First-principles data

Within r²SCAN, delafossite CuAlO2 in R-3m (temperature: 500) is found to have a lattice thermal conductivity along the most conductive direction at 500 K (BTE, r2SCAN) of 35.59 W m-1 K-1, a direction-averaged phonon thermal conductivity of the isotopically pure crystal at 500 K from the Boltzmann transport equation with r2SCAN of 31.77 W m-1 K-1, a r2SCAN BTE 4ph share of heat-carrying phonon scattering at T = 500 K of 12.7 %, a thermal-conductivity-weighted median phonon mean free path at 500 K from r2SCAN BTE calculations of 28.5 nm, a κL along a at 500 K (BTE, r2SCAN) of 29.52 W m-1 K-1 and a lattice contribution to the thermal conductivity along b at 500 K (Boltzmann transport, r2SCAN meta-GGA) of 29.52 W m-1 K-1.